Simulation summary

compound, space group, functional, enthalpy of formation [eV/atom]
β-Fe2O(PO4), I41/amd, DFT-HSE06, -2.0